DFT results

We ran r2SCAN on Ce incorporated on the Zr sublattice in HZO (P2$_{1}$, monoclinic) (chemically ordered alloy) (remark: this charge state isn't settled) and found that its Q$_{Bader}$(Ce), q = +2 is 2.41 e.